Computed values

Sc6CN2 in C2/m, monoclinic | DFT (PBEsol) | bulk modulus: 100 GPa